Simulation summary

Calculations on In2GaAl2As5 in R3m (at 1 GPa) with B1WC yield a theoretical band gap of 1.05 eV.
Calculations on F6 Ru1 Sb1 in R-3 with r2SCAN meta-GGA yield a theoretical band gap of 0.61 eV.
Calculations on gamma′-Ni3Al (+2% strain along [001], no Poisson relaxation) with r2SCAN meta-GGA yield a theoretical band gap of 0.00 eV. Experiment gives unstrained Ni3Al (Cu3Au type, Pm-3m) a band gap of 0 eV (a metal, no gap).
With HSE06 hybrid DFT, we obtain for Nowotny–Juza LiZnAs (4.5 GPa) a theoretical band gap of 1.58 eV. Experiment gives LiZnAs (F-43m) at ambient pressure a band gap of 1.5 eV (direct).
With B3LYP, we obtain for CTe2 in R-3c a theoretical band gap of 2.05 eV.
With evGW0@r2SCAN, we obtain for Al1 As2 Ga2 P1 in P3m1 ((0001) in-plane biaxial strain of +1.5%) a theoretical band gap of 1.84 eV.
Calculations on CoZn in Pm-3m with r2SCAN meta-GGA yield a theoretical band gap of 0.00 eV.
With HSE06 hybrid DFT, we obtain for V4InGeN2 in P-6m2 a theoretical band gap of 0.00 eV.